Simulation summary

crystal & symmetry & case & method & remark & e²qQ/h of ⁷³Ge [MHz] & asymmetry parameter of the electric-field-gradient (EFG) tensor & ∫(ρ↑ − ρ↓) dV over the atom's Voronoi cell [electrons] & s-orbital spin population in the atom's PAW sphere [electrons] & net p-electron spin within the atom's projector augmented-wave sphere [electrons] & d contribution to the site's PAW-sphere spin magnetisation [electrons] \\
\hline
rutile GeO$_2$ & P4$_2$/mnm & N-for-O substitution adjacent to an Al-for-Ge substitution, charge +1, spin 1/2, about C1 symmetry, nucleus: Ge with 6 O at 1.82 to 2.03 Å, 2.78 Å from the atom with the most spin & HSE06 & this charge is never the stable one & 22.8 & 0.53 & 0.009 & 0.002 & 0.005 & 0.002 \\